| compound | symmetry | system | functional | remark | result |
|---|---|---|---|---|---|
| Cd4FeOSe4 | I-4, no. 82 | neutral hydrogen interstitial, 30-atom cell, from the pure elements | r2SCAN+rVV10 | doubtful: it includes the strain energy of another functional's geometry | defect formation energy 0.56 eV |
| Ag2AlAsS4 | P1, no. 1 | arsenic-site lead, 1 in 4 | PBEsol+D3(BJ) | - | calculated largest gap near EF 1.250 eV; calculated energy of the lowest unoccupied state relative to the highest occupied state 0.000 eV |
| S2TeZn3 | R3m, no. 160 | neutral oxygen interstitial, 24-atom cell, from the pure elements | PBEsol+D3(BJ) | doubtful: it includes the strain energy of another functional's geometry | defect formation energy -0.55 eV |
| La2Cu2O5 | C2/m | - | DFT-HSE06 | doubtful: it includes the strain energy of another functional's geometry | formation energy -2.21 eV atom⁻¹ |
| Ag3Cu4Pt | Pmm2, no. 25 | copper-site palladium (site 1 of 4), 12.5% Pd | optB88-vdW | - | DOS within ~0.4 eV of EF 0.321 states/eV per atom |
| BaInP | Pnma, no. 62 | phosphorus-site antimony, 1 in 8 | DFT-r2SCAN | - | lattice parameter along the a axis 7.809 Å; cell length b 5.058 Å; unit-cell edge length c 9.500 Å; average nearest-neighbor distance at the 2-coordinate dopant site 2.878 Å; atomic volume change ΔΩ/Ω0 2.684 % |
| Ga3NP2 | Imm2, no. 44 | (010) facet, 10.9 Å film | GW (G₀W₀@r2SCAN) | - | calculated bandgap 1.65 eV |
| Cd3MgSSeTe2 | Cm, no. 8 | - | PET-OMat-S (machine-learned potential) | - | B0 41 GPa |
| Co7CuNi2 | P3m1, no. 156 | cobalt-site ruthenium (site 4 of 7), 14.3% Ru | DFT-PBEsol | - | DOS within ~0.4 eV of EF 1.059 states/eV per atom; spin polarization ratio near the Fermi energy -42.37 %; total spin magnetic moment of the cell 10.42 Bohr magnetons; maximum site-projected spin moment 1.702 Bohr magnetons |
| Hf2MgPd9 | P4/mmm, no. 123 | palladium-site lithium (site 2 of 4), 1 in 18 | DFT-r2SCAN | - | DOS within ~0.4 eV of EF 0.332 states/eV per atom |
| Ag3Al5 | P4mm, no. 99 | neutral vacant aluminum site (site 1 of 5), 32-atom cell | DFT-PBEsol | - | DOS within ~0.4 eV of EF 0.304 states/eV per atom |
| Ni4P2Zr | P42/mnm, no. 136 | neutral vacant zirconium site, 28-atom cell | DFT-r2SCAN | - | DOS within ~0.4 eV of EF 0.664 states/eV per atom |
| AlGeSc | Cmcm, no. 63 | (100) facet, 7.9 Å film | DFT-PBEsol | - | DOS within ~0.2 eV of EF 0.487 states/eV per atom |
| InIr2Sc | P4/mmm, no. 123 | iridium-site silver, 1 in 16 | DFT-PBEsol | - | substitution energy E_sub 0.93 eV |
| AlInSe2 | C2/c, no. 15 | (100) facet, 12.0 Å film | DFT (LDA) | - | VBM depth below vacuum 5.52 eV |
| CuSb2Sn | I-42d, no. 122 | (110) facet, 10.9 Å film | DFT-PBEsol | - | work function φ 4.59 eV |